DFT results

the aqueous equilibrium [WO2(C2H4NO2)(OH)2]⁻ + C2H5NO2 ⇌ [WO3(C2H4NO2)(C2H5NO2)]⁻ + H2O, ligand, in any protonation state: glycinate | ωB97M-V/SMD//B3LYP-D4 with no outer waters (remark: not checked against measurements, and ωB97M-V/SMD's mean absolute error on binding constants is 9.3 log units) | decimal logarithm of the equilibrium constant K at 25 °C: -1.2 | standard Gibbs free energy of reaction at 25 °C: 6.6 kJ mol⁻¹
aqueous equilibrium [HfF3(OH)(H2O)2] + HF + H2O ⇌ [HfF4(H2O)4] | ωB97M-V/C-PCM//B3LYP-D4 with no outer waters (remark: not checked against measurements, and ωB97M-V/SMD's mean absolute error on binding constants is 9.3 log units) | decimal logarithm of the equilibrium constant K at 25 °C: 7.0
formation of [Hf(C3H4O3)(H2O)6]²⁺ from [Hf(OH)2(H2O)6]²⁺ and C3H6O3 with release of 2 H2O in aqueous solution, ligand, in any protonation state: L-lactate | PBE0-D3(BJ)/SMD//B3LYP-D4 with no outer waters (remark: not checked against measurements, and ωB97M-V/SMD's mean absolute error on binding constants is 9.3 log units) | decimal logarithm of the equilibrium constant K at 25 °C: 6.7
aqueous-phase complexation reaction WO(OH)3(H2O)2 + C3H4O4 ⇌ WO(C3H2O4)(OH)(H2O)2 + 2 H2O, ligand, in any protonation state: malonate | r2SCAN-D4/SMD//B3LYP-D4 with no outer waters (remark: not checked against measurements, and ωB97M-V/SMD's mean absolute error on binding constants is 9.3 log units) | decimal logarithm of the equilibrium constant K at 25 °C: 6.1
the aqueous equilibrium [VO(H3SiO4)(OH)(H2O)3]⁺ + H4SiO4 ⇌ [VO(H3SiO4)2(H2O)3]⁺ + H2O, ligand, in any protonation state: silicate | r2SCAN-D4/SMD//B3LYP-D4 with no outer waters (remark: not checked against measurements, and ωB97M-V/SMD's mean absolute error on binding constants is 9.3 log units) | decimal logarithm of the equilibrium constant K at 25 °C: -0.3
reaction [MoO(OH)3(H2O)] + C2H8O7P2 ⇌ [MoO(C2H6O7P2)(OH)(H2O)2] + H2O in aqueous solution, ligand, in any protonation state: 1-hydroxyethane-1,1-diphosphonate | ωB97M-V/C-PCM//B3LYP-D4 with no outer waters (remark: not checked against measurements, and ωB97M-V/SMD's mean absolute error on binding constants is 9.3 log units) | decimal logarithm of the equilibrium constant K at 25 °C: 9.7
[SiO2(OH)2]²⁻(aq) + C6H6O3(aq) ⇌ [SiO2(C6H5O3)(OH)]²⁻(aq) + H2O, ligand, in any protonation state: maltolate | r2SCAN-D4/SMD//B3LYP-D4 with 12 explicit outer waters (remark: not checked against measurements, and ωB97M-V/SMD's mean absolute error on binding constants is 2.5 log units; a structure keeps a stray imaginary mode) | decimal logarithm of the equilibrium constant K at 25 °C: -0.3
aqueous equilibrium [Hf(OH)4(H2O)2] + C4H4O4 + H2O ⇌ [Hf(C4H2O4)(OH)2(H2O)5], ligand, in any protonation state: maleate | PBE0-D3(BJ)/SMD//B3LYP-D4 with 12 explicit outer waters (remark: not checked against measurements, and ωB97M-V/SMD's mean absolute error on binding constants is 2.5 log units) | decimal logarithm of the equilibrium constant K at 25 °C: 5.7